DFT results

Formula; Symmetry; Method; Theoretical density [g/cm^3]; Decomposition energy (negative if stable) [meV per atom]; observed
monoclinic MnF3; C2/c; r²SCAN+U; 3.67; -93; density = 3.701 g/cm³ (monoclinic, VF3 type, powder, 291 K, X-ray diffraction)